According to LDA, NaBiSSe (space group R3m, no. 160) has a calculated minimum direct energy gap of 1.326 eV. At the HSE06 level, B4N2PAs (space group P3m1, no. 156) (shear strain of +2.25% between the [11-20] and [0001] directions) (remark: without LO-TO splitting) shows a highest phonon wavenumber at q = 0 (without LO–TO splitting) of 1064 cm-1. At the HSE06+D3(BJ) level, As2OSe2 (space group C2/m, no. 12) shows a V/N of 19.5 Å3/atom. According to PET-OMat-S (machine-learned potential), TiRhCuGa (space group F-43m) (-1.2% biaxial strain in the (111) plane) has an elastic strain energy of 3.334 meV per atom and an average in-plane stress (σxx + σyy)/2 (tensile > 0) of -3.203 GPa. According to MACE-MPA-0 (machine-learned potential), CrWMo2Pt8 (space group I4/mmm, no. 139) has a bulk modulus B0 of 247 GPa. According to r2SCAN, Ga3AlPSb3 (space group Amm2, no. 38) has a lowest zone-center optical phonon frequency (negative if imaginary) of 48.37 cm-1. According to r2SCAN, Cd2SeTe (space group P-4m2, no. 115) (uniaxially strained by -2.25% along [001]) has an elastic strain energy of 1.188 meV per atom and a stress along the uniaxial loading direction (positive for tension) of -0.496 GPa. According to r2SCAN, MgZn4SeTe4 (space group Imm2) has a lowest zone-center optical phonon frequency (negative if imaginary) of 38.95 cm-1, a mean electronic dielectric constant ε∞ of 6.947 and a directionally averaged long-wavelength refractive index of 2.636. At the PBEsol level, GaAg3 (space group P-6m2) shows a V/N of 16.5 Å3/atom. At the LAK level, Sr2CaPbTe4 (space group P2/m, no. 10) shows a harmonic average of the effective mass of holes over crystal directions of 0.880 m_e. At the r2SCAN level, Au2CdSnS3Se (space group Cm, no. 8) (in the unit cell of Ag2CdSnS3Se) shows a lowest zone-center optical phonon frequency (negative if imaginary) of 17.32 cm-1. According to PBEsol, TiNbMoCo (space group F-43m) has an elastic constant C44 of 77.31 GPa, a highest spin magnetic moment among all atomic sites of 0.193 Bohr magnetons, a polycrystalline Poisson's ratio ν (Hill average) of 0.306, an isotropic aggregate VP of 6.267 km/s, a polycrystalline transverse sound velocity of 3.313 km/s and an elastic Debye temperature θD of 452.3 K. At the PET-OMat-S (machine-learned potential) level, BaSrAg2S2Se (space group Cm, no. 8) shows a VRH shear modulus G of 19.66 GPa, a Young's modulus (Voigt–Reuss–Hill average) of 50.70 GPa, a maximum phonon frequency at Γ (simulation cell) of 241.2 cm-1, an energy relative to the composition-weighted average of Ba2Ag2S2Se and Sr2Ag2S2Se in their C2/m forms of 5.414 meV per atom, a polycrystalline Poisson's ratio ν (Hill average) of 0.289 and an isotropic aggregate VP of 3.635 km/s. At the r2SCAN level, Li2SiTeO6 (space group R3, no. 146) shows a lowest zone-center optical phonon frequency (negative if imaginary) of 217.8 cm-1, a mean electronic dielectric constant ε∞ of 3.200, a directionally averaged long-wavelength refractive index of 1.789 and a birefringence (ne − no) of -0.184. According to PBEsol, YZrCu2Sn2 (space group P-6m2, no. 187) has a bulk modulus B0 of 98 GPa. According to rigid-ion Morse (force field), MgZnSnO4 (space group Imma) has a V/N of 11.5 Å3/atom.